Task: estimate the ωB97X-D3(BJ) result for the gas-phase ligand exchange NiH(tmeda)Cl + BH3 → NiH2(tmeda) + BH2Cl (tmeda: tetramethylethylenediamine).
Answer: second reactant's reacting B–H bond length 1.20 angstrom, B–H Mayer bond order in the second reactant (reacting bond) 0.98 and Hirshfeld charge at the B center of the second reactant 0.18 e